When an O atom (bonded to C and Si; one of 2 alike) of intact adsorbed SiPh(OMe)3 on bare Cu(111) (coverage 0.67 per nm²) is calculated with r2SCAN ΔSCF on r2SCAN+rVV10 geometries (remark: not checked against measurements), the initial-state part of the O 1s shift (relative to O bonded to C and Si in gaseous SiPh(OMe)3, after adding the adsorbate-free surface's work function) is 1.77 eV.